DFT results

Within r2SCAN-L, LuZr$_{2}$N$_{3}$ [#139] is found to have an E$_{f}$ of -1.92 eV/atom.

Within HSE, Ti3Te [Pm-3m] (remark: doubtful: it includes the strain energy of another functional's geometry) is found to have an E$_{f}$ of -0.35 eV/atom.

InGa$_{2}$AlP$_{4}$ [#160] was studied in rev-vdW-DF2 (remark: doubtful: it includes the strain energy of another functional's geometry), where its E$_{f}$ equals -0.40 eV/atom.

Hf$_{2}$TiS$_{4}$Se$_{2}$ [#8] was studied in SevenNet-0+D3(BJ) (machine-learned potential), where its E$_{f}$ equals -1.49 eV/atom.